{"compound": "copper zinc tungsten oxide Cu₃ZnW₄O₁₆", "space_group": "P1", "method": "r²SCAN", "density of states effective mass for electrons [m_e]": 13, "300 K effective density of conduction-band states NC [per cm³]": 1.1e+21, "splitting between the lowest CB and the next like-spin CB [eV]": 0.07, "valence-band hole effective mass [m_e]": 6.3, "DOS effective mass m*_DOS (holes) [m_e]": 5.9, "effective valence band density of states (300 K) [per cm³]": 3.6e+20}
{"compound": "strontium platinum germanide Sr₂Pt₁₂Ge₇", "space_group": "P-6", "method": "r²SCAN", "mean Bader atomic volume of strontium [Å^3]": 16.4, "mean Bader atomic volume of platinum [Å^3]": 19.7, "mean Bader atomic volume of germanium [Å^3]": 13.1}
{"compound": "SrLaGa3O7", "space_group": "Cmm2", "method": "r²SCAN", "B0 [GPa]": 108}
{"compound": "barium ruthenium oxide Ba₂Ru₇O₁₈", "space_group": "P-1", "method": "r²SCAN", "stiffness coefficient c24 [GPa]": -27.5, "stiffness coefficient c25 [GPa]": -3.8, "stiffness coefficient c26 [GPa]": -10.7, "stiffness coefficient c34 [GPa]": -3.9, "stiffness coefficient c35 [GPa]": -15.5, "stiffness coefficient c36 [GPa]": 7.6}